Crystal  Space group  System  Method  Average outward displacement of the defect's nearest neighbors [angstrom]  Maximum host-atom displacement [angstrom]
Ta3Nb5P8  Amm2  neutral Ta on the Nb site (Ta_{Nb}) (site 2 of 4), 32-atom simulation cell  DFT (r2SCAN)  -0.004  0.007